Crystal  Space group  Case  Theory  Remark  Result
Sc₂Sr₃O₇  I4/mmm  -0.75% biaxial strain in the (001) plane  MACE-MPA-0 (machine-learned potential)  -  volume 14.7 Å³/atom
Zn₂CdMgS₄  I4̄2m  -  r2SCANh  -  computed band gap 3.21 eV
InTaNbC  P3̄m1  on the lattice of NbVInC  SevenNet-l3i5 (machine-learned potential)  -  elastic constant C44 87.09 GPa; Poisson's ratio (Hill average) 0.348; longitudinal speed of sound in a polycrystal 5.325 km/s; transverse speed of sound in a polycrystal 2.574 km/s; elastic Debye temperature 350.1 K
Mo₄Ta₃  R3m  -  rSCAN  -  density of states within about 0.2 eV of the Fermi level 0.504 states/eV per atom
NiCo₈Ir₂  C2/m  -  r2SCAN+rVV10  -  density of states within about 0.4 eV of the Fermi level 0.929 states/eV per atom; spin polarisation near the Fermi level -62.91 %; largest spin moment on one atom 2.009 μB
C₇H₈Te  P2₁  -  rVV10  doubtful  electron effective mass 2.58 m_e
Sn5Si3  P-4m2  +3.38% shear strain between [110] and [001]  BEEF-vdW  -  density of states within about 0.2 eV of the Fermi level 0.112 states/eV per atom
Pt₂V₂Se₅Te₃  P3m1  -  LDA  -  spin polarisation near the Fermi level 54.79 %; largest spin moment on one atom 1.407 μB
VW₅N₆  P3m1  -  HSE  -  density of states within about 0.4 eV of the Fermi level 0.550 states/eV per atom
AgAuSn  F-43m  -  GGA-PBEsol  -  bulk modulus 90 GPa
RuK₂H₆  P3̄m1  -  HSE  -  onset of strong absorption (10 per μm) 2.715 eV; reflectance at 589 nm 17.18 %; refractive index at 589 nm 2.416; extinction coefficient at 589 nm 0.006; refractive index at 193 nm 2.547; extinction coefficient at 193 nm 0.775
GaCo₃  Pm3̄m  -  PBEsol+DMFT  -  largest lasting moment of a d shell in the paramagnet 0.700 μB; largest instantaneous moment of a d shell 1.548 μB; mass enhancement of the quasiparticles 2.279